Calculated properties

We ran r2SCAN meta-GGA on monoclinic Cd3Al3Sb3SO2 (Cm, No. 8) and found that its ΔH_f is -0.75 eV per atom.

We ran r2SCAN meta-GGA on tetragonal Sc3HgGa2 (P4/mmm, No. 123) (remark: without LO-TO splitting) and found that its maximum zone-center phonon frequency (no LO-TO splitting) is 225 cm⁻¹.

We ran r2SCAN meta-GGA on monoclinic Hg2ZnSTe2 (Cm, No. 8) (remark: without LO-TO splitting) and found that its maximum zone-center phonon frequency (no LO-TO splitting) is 291 cm⁻¹.

We ran DFT (PBEsol) on trigonal TiSi3C4 (P3m1, No. 156) (uniaxial strain ε = +2.4% along [0001]) and found that its mean atomic volume is 11.1 Å³/atom.

When Sc3SeS2 (Immm) is calculated with HSE06 hybrid DFT, the bulk modulus is 101 GPa.

We ran PET-OMAD-S (machine-learned potential) on CdAl4N4Te (R3m) (remark: without LO-TO splitting) and found that its maximum zone-center phonon frequency (no LO-TO splitting) is 730 cm⁻¹.

When La3As2Te (Immm) is calculated with HISS, the calculated VBM–CBM gap is 0.00 eV.

We ran SOGGA on orthorhombic CuIrSiS4 (Imma, No. 74) and found that its effective mass of electrons is 0.40 m_0.

When cubic Ti3PtN (Pm-3m, No. 221) is calculated with DFT (PBEsol), the lowest Γ-point phonon frequency excluding acoustic modes (imaginary reported as negative) is 115.9 cm⁻¹.

When tetragonal Al4NPAs2 (I-4, No. 82) is calculated with PET-OMAD-S+D3(BJ) (machine-learned potential), the lowest Γ-point phonon frequency excluding acoustic modes (imaginary reported as negative) is 98.13 cm⁻¹, the average κ_L at room temperature is 25.41 W/(m·K), the phonon thermal conductivity κ_ph in the plane normal to c at room temperature is 26.67 W/(m·K), the lattice contribution to the c-axis thermal conductivity at room temperature is 22.89 W/(m·K) and the directionally averaged lattice thermal conductivity at room temperature without isotope scattering is 25.41 W/(m·K).

We ran B3LYP on kesterite CZTSe ((100)-plane biaxial strain: +1%) and found that its calculated VBM–CBM gap is 1.00 eV. As measured, unstrained Cu2ZnSnSe4 (kesterite, I-4) has a band gap of 1.0 eV (approximate value).

When cubic TiPtNiAl (F-43m, No. 216) is calculated with DFT-LDA, the mean atomic volume is 13.4 Å³/atom.